Formula	Symmetry	Method	Result	experimental value
Cu2GaAlSeS3	P1	DFT-r2SCAN	mass density 4.31 g/cc; energy relative to the most stable decomposition products 17 meV/atom; atomisation energy per atom 3.99 eV/atom	-
Cr2ThGe2C	P4/mmm	DFT-r2SCAN	mass density 8.86 g/cc; energy relative to the most stable decomposition products 60 meV/atom; atomisation energy per atom 5.09 eV/atom; density of states at the Fermi energy 0.51 per eV per atom	-
TaHf2Ge2	P4/mbm	DFT-r2SCAN	mass density 12.70 g/cc; atomisation energy per atom 6.39 eV/atom; density of states at the Fermi energy 0.333 per eV per atom	-
Ba3SbBO3	P63/mmc	DFT-r2SCAN	mass density 4.96 g/cc; energy relative to the most stable decomposition products -49 meV/atom; atomisation energy per atom 5.46 eV/atom	-
Ga2CuEu	Cmcm	r2SCAN+rVV10	mass density 7.66 g/cc; energy relative to the most stable decomposition products 25 meV/atom; atomisation energy per atom 3.62 eV/atom; density of states at the Fermi energy 0.48 per eV per atom	-
rhombohedral Sb2Te3	-	r2SCAN+D4	mass density 6.28 g/cc; energy relative to the most stable decomposition products -36 meV/atom	density 6.57 g/cm³
CrZnO4	Cmcm	DFT-r2SCAN	mass density 4.21 g/cc; energy relative to the most stable decomposition products -44 meV/atom; atomisation energy per atom 4.49 eV/atom	-
Al2ErSi2	P-3m1	DFT-r2SCAN	mass density 4.70 g/cc; energy relative to the most stable decomposition products 5 meV/atom; density of states at the Fermi energy 0.29 per eV per atom	-
AlMnSiO5	Pnma	r2SCAN+U	mass density 3.45 g/cc; energy relative to the most stable decomposition products 31 meV/atom	-
AlHf3B8	P6/mmm	DFT (LDA)	mass density 9.73 g/cc; energy relative to the most stable decomposition products 47 meV/atom; density of states at the Fermi energy 0.13 per eV per atom	-
Ta11LiSi24	C2	DFT-PBEsol	mass density 8.64 g/cc; energy relative to the most stable decomposition products 26 meV/atom; density of states at the Fermi energy 0.27 per eV per atom	-
ordered Hf0.5Zr4.5In	P4/mmm	DFT-r2SCAN	mass density 7.50 g/cc; energy relative to the most stable decomposition products 30 meV/atom; atomisation energy per atom 5.37 eV/atom; density of states at the Fermi energy 0.86 per eV per atom	-
thortveitite-type V2Cd2O7	-	DFT-r2SCAN	mass density 4.71 g/cc; energy relative to the most stable decomposition products -41 meV/atom; atomisation energy per atom 5.00 eV/atom	-
Re3Co	P63/mmc	DFT-r2SCAN	mass density 18.93 g/cc; energy relative to the most stable decomposition products -9 meV/atom; atomisation energy per atom 6.85 eV/atom; density of states at the Fermi energy 0.68 per eV per atom	-
La2SbI2	P-3m1	r2SCAN+rVV10	mass density 5.50 g/cc; energy relative to the most stable decomposition products -32 meV/atom; atomisation energy per atom 4.45 eV/atom; density of states at the Fermi energy 0.37 per eV per atom	-
Ga4As3N	P-43m	DFT-r2SCAN	mass density 5.54 g/cc; energy relative to the most stable decomposition products 221 meV/atom; atomisation energy per atom 3.38 eV/atom; density of states at the Fermi energy 0.05 per eV per atom	-
MnCo5	P-3m1	DFT-r2SCAN	mass density 8.53 g/cc; energy relative to the most stable decomposition products 5 meV/atom; atomisation energy per atom 4.55 eV/atom; density of states at the Fermi energy 0.88 per eV per atom	-
Bi16YSr7O48	P-31m	DFT-HSE06	mass density 7.07 g/cc; energy relative to the most stable decomposition products 47 meV/atom	-
Sr3Ca4Co4GeP8O32	P1	r2SCAN+U	mass density 3.76 g/cc; energy relative to the most stable decomposition products 38 meV/atom	-
Y2TeSe2	Pnma	r2SCAN+rVV10	mass density 5.83 g/cc; energy relative to the most stable decomposition products 41 meV/atom; atomisation energy per atom 5.30 eV/atom	-
Be4LiP3	R-3m	DFT-r2SCAN	mass density 2.12 g/cc; energy relative to the most stable decomposition products 15 meV/atom; atomisation energy per atom 3.81 eV/atom	-
Er4C2O	R-3m	r2SCAN+D4	mass density 9.53 g/cc; energy relative to the most stable decomposition products 9 meV/atom; density of states at the Fermi energy 0.29 per eV per atom	-
Ti5N4	P-3m1	DFT-r2SCAN	mass density 5.23 g/cc; energy relative to the most stable decomposition products 34 meV/atom; atomisation energy per atom 6.52 eV/atom; density of states at the Fermi energy 0.42 per eV per atom	-
tetragonal Y2Ge2O7	-	DFT-r2SCAN	mass density 5.00 g/cc; energy relative to the most stable decomposition products 17 meV/atom; atomisation energy per atom 6.07 eV/atom	-
Pd16B3	C2/c	DFT-r2SCAN	mass density 10.91 g/cc; energy relative to the most stable decomposition products 0 meV/atom; atomisation energy per atom 4.65 eV/atom; density of states at the Fermi energy 0.33 per eV per atom	-
InAsSe	C2/m	r2SCAN+rVV10	mass density 5.52 g/cc; energy relative to the most stable decomposition products 102 meV/atom; atomisation energy per atom 3.16 eV/atom	-
ordered In0.5Al0.5N	Pna21	DFT-r2SCAN	mass density 5.55 g/cc; energy relative to the most stable decomposition products 14 meV/atom; atomisation energy per atom 4.74 eV/atom	-
CuZrMg2	P4/mmm	DFT-r2SCAN	mass density 4.48 g/cc; energy relative to the most stable decomposition products 108 meV/atom; atomisation energy per atom 3.24 eV/atom; density of states at the Fermi energy 0.62 per eV per atom	-
Zn3Sb2	C2/m	r2SCAN+rVV10	mass density 5.91 g/cc; energy relative to the most stable decomposition products 23 meV/atom; atomisation energy per atom 2.15 eV/atom; density of states at the Fermi energy 0.01 per eV per atom	Zn3Sb2 (phase not stated): density 6.327 g/cm³ (specific gravity)
Zr4HfC4	P-1	DFT-r2SCAN	mass density 7.55 g/cc; energy relative to the most stable decomposition products 1 meV/atom; atomisation energy per atom 7.60 eV/atom; density of states at the Fermi energy 0.25 per eV per atom	-
Ga2Zn15Y2	R-3m	r2SCAN+rVV10	mass density 7.34 g/cc; energy relative to the most stable decomposition products 9 meV/atom; atomisation energy per atom 2.39 eV/atom; density of states at the Fermi energy 0.21 per eV per atom	-
Sn7AuPt8S8	P1	DFT-r2SCAN	mass density 10.16 g/cc; energy relative to the most stable decomposition products 87 meV/atom; atomisation energy per atom 4.51 eV/atom; density of states at the Fermi energy 0.31 per eV per atom	-